Computed values

At the HSE06, as a correction to r2SCAN+rVV10 level, a CuTaO3(110) slab (space group C2/m) shows a HSE06 ionisation potential (IP) of 6.81 eV and an electron affinity χ calculated with HSE06 of 3.89 eV.
According to HSE06 hybrid DFT, BaSrZnP2 (space group Cmc2_1) has a calculated band gap Eg of 1.3 eV.
At the the study of adsorption in the RPA (on RPBE's orbitals and structures) level, the (001) surface of Ho4Ni3Zn (space group Pmm2) shows a RPA site-preference energy of CO (top minus best other site) of 0.23 eV.
According to RPBE, the (110) surface of Co2MnAl (space group Fm-3m) (slab: large) has an E_ads(F) from RPBE of -0.741 eV.
According to the study of a defect (r2SCAN, against HSE06's band edges), C on P's site in Be2Sn2AsP3 (space group C2) has a mid-gap defect formation energy in the most favourable chemical-potential limit of 2.11 eV and a mid-gap defect formation energy minimised over sites and allowed chemical potentials of 2.11 eV.
At the r2SCAN meta-GGA level, a Co_i center in Hf5N2 (space group C2/c) shows a Co–host binding energy for a single guest atom of -1.34 eV, a V(host + one Co atom) − V(host) of 12.5 Å3 and a net cell magnetic moment change ΔM for one added Co atom of 0.00 μ_B.
According to r2SCAN meta-GGA, the (010) surface of Ag7CuGa8Se8S8 (space group P1) has a surface energy σ of 0.4 J m⁻².
According to r2SCAN meta-GGA, ordered Hf1.5Ti0.5N (space group C2/m) has a mass per unit volume of 11.54 g/cc, an E_hull (compound itself excluded from the hull) of 52 meV/atom, a cohesive energy per atom of 6.90 eV per atom and a D(EF) of 0.48 per eV per atom.
According to HSE06 hybrid DFT, potassium gadolinium double molybdate (space group Pbcn) has a calculated smallest direct gap of 5.06 eV.
At the r2SCAN+rVV10 level, ordered Mg0.5Cd0.5S (space group I-42d) shows a bulk modulus K of 62 GPa.
According to r2SCAN meta-GGA, HoNbB4 (space group P6/mmm) (remark: 4f levels left out) has a calculated band gap Eg of 0.0 eV.
According to r2SCAN+rVV10, ScTe3 (space group P2_1/m) has a bulk modulus K of 28 GPa.
At the G0W0@r2SCAN (with r2SCAN's spin-orbit coupling added) level, InAsSe (space group Pnma) shows a smallest direct bandgap in single-shot GW (G₀W₀) with spin–orbit effects of 1.45 eV and a calculated minimum direct gap minus fundamental gap from G0W0 with spin-orbit coupling of 0.02 eV.
According to r2SCAN meta-GGA, a neutral V_Zn center in Hg2ZnS3 (space group Cmc2_1) has a total magnetic moment difference (cell with one vacancy minus perfect cell) of 0.00 μ_B.
At the r2SCAN meta-GGA level, HfZr3BN3 (space group Pm-3m) shows a volume of 12 Å³/atom.
According to r2SCAN meta-GGA, a TiV3C2As2(10-11) slab (space group P3m1) has a surface energy σ of 1.9 J m⁻².